Compound	Space group	Theory	Imaginary part of the dielectric constant due to interband transitions at 0.5 eV	Imaginary part of the dielectric constant due to interband transitions at 0.75 eV	Imaginary part of the dielectric constant due to interband transitions at 1 eV	Imaginary part of the dielectric constant due to interband transitions at 1.25 eV	Imaginary part of the dielectric constant due to interband transitions at 1.5 eV	Imaginary part of the dielectric constant due to interband transitions at 2 eV
CuHfP₂	P4/nmm	DFT (r2SCAN)	19	14	16	17	21	20